Computed values

DFT (PBE) gives the (010) face of SnSiGe (Cm) (H-capped slab of thickness 4.2 Å) an E_vac − E_VBM of 5.0 eV.